Q: What does GGA-PBEsol give for TaAu$_{3}$Se$_{4}$ in Ima2?
A: The density of states within about 0.4 eV of the Fermi level is 0.381 states/eV per atom and the energy relative to the P-43m order is 148.9 meV/atom.

Task: estimate the N12 result for V5Te8 in C2/m.
Answer: density of states within about 0.4 eV of the Fermi level 0.942 states/eV per atom, spin polarisation near the Fermi level 13.39 % and largest spin moment on one atom 1.487 μB